Simulation summary

Task: estimate the LAK on r2SCAN geometries result for InGaZnO4 (R3m) with Ge on 4% of the Ga sites (4.9×10²⁰ cm⁻³) (crystal with Ga and Zn in separate layers, periodic array of neutral dopants, at the undoped r2SCAN lattice, no spin-orbit coupling) (remark: not checked against measurements).
Answer: band velocity at EF normalised to the undoped value after correction for band folding by the dopant array 1.01, band-unfolding weight on the Fermi surface 98 %, fraction of the band's weight on germanium at the Fermi surface 1.5 % and site-projected band weight at the Fermi surface (replaced atom, before doping) 0.7 %

Q: What does r2SCAN give for ZnSe (F-43m) with Li on 1.56% of the Zn sites (3.4×10²⁰ cm⁻³) (periodic array of neutral dopants, at the undoped r2SCAN lattice, no spin-orbit coupling) (remark: not checked against measurements)?
A: The band velocity at EF normalised to the undoped value after correction for band folding by the dopant array is 0.96, the band-unfolding weight on the Fermi surface is 95 %, the fraction of the band's weight on lithium at the Fermi surface is 0.3 % and the site-projected band weight at the Fermi surface (replaced atom, before doping) is 0.3 %.

Task: estimate the TASK on r2SCAN+rVV10 geometries result for 2H-phase MoS₂ (P63/mmc) with 6.25% substitution of Se for S (dopant density 2.3×10²¹ cm⁻³) (bulk layered crystal, periodic array of neutral dopants, at the undoped r2SCAN+rVV10 lattice, no spin-orbit coupling) (remark: not checked against measurements).
Answer: v_doped/v_undoped (conduction band velocity, supercell folding corrected, at the filling level for one electron per dopant) 1.06, unfolded CB spectral weight at EF assuming 1 e⁻ per dopant 91 %, Se character of the conduction band at the Fermi level corresponding to one electron per dopant 1.8 % and fraction of the conduction band on the replaced host atom prior to doping, at the filling level for one electron per dopant 1.8 %

Task: estimate the HSE06 on r2SCAN geometries result for CdTe (space group F-43m) doped with 9.0×10²⁰ cm⁻³ I occupying 6.25% of the Te sublattice (periodic array of neutral dopants, at the undoped r2SCAN+rVV10 lattice, no spin-orbit coupling) (remark: not checked against measurements).
Answer: band velocity at EF normalised to the undoped value after correction for band folding by the dopant array 1, band-unfolding weight on the Fermi surface 96 %, fraction of the band's weight on iodine at the Fermi surface 3.0 % and site-projected band weight at the Fermi surface (replaced atom, before doping) 2.9 %